Calculated properties

Task: estimate the HSE06 result for interstitial Si in diamond cubic Si in Fd-3m (charge +1, spin 1/2, about C3v symmetry, nucleus: Si with 4 Si at 2.35 to 2.39 Å, 5.19 Å from the atom with the most spin) (remark: this charge is never the stable one; rough, as it's sensitive to the k-mesh; the isotropic part lacks core polarization).
Answer: isotropic hyperfine constant a(²⁹Si) -10.5 MHz and A_dip(²⁹Si) (A∥ = A_iso + 2A_dip) -1.74 MHz

Q: What does r2SCAN on HSE06 geometries give for a carbon–silicon divacancy (Va_{C}–Va_{Si}) in 4H-silicon carbide in P6₃mc, hexagonal (4H polytype, charge 0, spin 1, on the hexagonal site of Si and the quasi-cubic site of C, about Cs symmetry, nucleus: Si with 4 C at 1.83 to 1.90 Å, 1.83 Å from the atom with the most spin, mean of 2 alike) (remark: the ground state is unsure; the isotropic part lacks core polarization)?
A: The isotropic hyperfine constant a(²⁹Si) is 9.10 MHz and the A_dip(²⁹Si) (A∥ = A_iso + 2A_dip) is -0.37 MHz.